Simulation summary

When a C atom (in C6H16HfN2; bonded to 3 H and C; one of 2 alike) of the adsorbed product of the step O-H* + O-Hf(NEtMe)3* → (O)2Hf(NEtMe)2* + HNEtMe (earlier: Hf(NEtMe)4 binds at O-H and loses NEtMe as HNEtMe) on (101)-oriented α-cristobalite SiO2 with a single-silanol surface concentration of 4.9 × 10¹⁴ cm⁻² (surface coverage 0.61 nm⁻²) is calculated with r2SCAN ΔSCF on r2SCAN+rVV10 geometries (remark: not checked against measurements; the product may have lower forms), the core-level C 1s binding-energy shift (relative to C bonded to 3 H and C in gaseous Hf(NEtMe)4) is 0.03 eV, the initial-state part of the C 1s shift (relative to C bonded to 3 H and C in gaseous Hf(NEtMe)4) is 0.60 eV and the final-state (screening) part of the C 1s shift (relative to C bonded to 3 H and C in gaseous Hf(NEtMe)4) is -0.57 eV.